{"formula": "Ba₂(OH)₃I", "sg": "P6̄2m, no. 189", "xc": "r²SCAN, of the electrons alone, at long wavelengths", "refractive index anisotropy (Δn)": 0.044, "refractive index n": 1.831}
{"formula": "InTeCl", "sg": "P3m1, no. 156", "xc": "HSE06+D3", "atomic volume [Å³/atom]": 34.2}